Calculated properties

According to DFT (r2SCAN), an O atom (bonded to 2 In and 1 Ga; to 1 In, 1 Ga and 1 Zn without the defect; 3.64 Å from the defect) at interstitial H (charge -1; as a hydroxyl; nearest metals Zn at 2.5 Å, Ga at 2.7 Å, In at 2.9 Å, Ga at 3.3 Å and Ga at 3.6 Å) in amorphous InGaZnO4 of low density (5.24 g/cm³) (remark: such values missed their lab check; a learned potential made the glass; metals trap two of the electrons, and in HSE06 such forms are almost never as stable as charge +1; includes a lasting rearrangement of the glass; the sign means little, as η is near 1) has a nuclear quadrupole coupling constant C_Q of ¹⁷O of -3.96 MHz and a quadrupolar asymmetry of 0.96.